* In2BiTe3 (indium bismuth telluride) in P-3m1, (10-10) surface plane, 15.3 Å thick film: DFT (PBEsol) (remark: doubtful) density of states within about 0.2 eV of the Fermi energy 0.325 states/eV per atom
* B20 MnSi: DFT (PBEsol) density of states within about 0.2 eV of the Fermi energy 0.689 states/eV per atom, near-EF spin polarization -34.79 %, maximum local spin moment 0.896 Bohr magnetons [measured: ordered moment = 0.4 μB (B20, for Mn, approximate, helical ordered state)]
* Co2PBr in P-6m2, (11-20) surface, 8.0 Å film: DFT (PBEsol) density of states within about 0.2 eV of the Fermi energy 0.728 states/eV per atom
* Ti2BC, (100)-oriented film, thickness: approx. 9 Å, indexing: ordered cell, substitution: Mn for outermost Ti: DFT (PBEsol) density of states within about 0.2 eV of the Fermi energy 0.684 states/eV per atom
* TiGeSi(010) in Fdd2, 4.3 Å thick film: WC density of states within about 0.2 eV of the Fermi energy 0.729 states/eV per atom
* orthorhombic OsB2(100), 4.3 Å thick film: DFT (r2SCAN) density of states within about 0.2 eV of the Fermi energy 0.380 states/eV per atom
* Au-Ag compound Au3Ag2, (001)-oriented film, thickness ≈ 7 Å, indexed as {110} in the underlying cubic cell, Cd substituted for the outermost Ag: DFT (PBE) density of states within about 0.2 eV of the Fermi energy 0.420 states/eV per atom
* Ti-Pd-Ag compound TiPd2Ag in Pmmn, (100) surface plane, 4.6 Å thick film: DFT (PBE) density of states within about 0.2 eV of the Fermi energy 0.646 states/eV per atom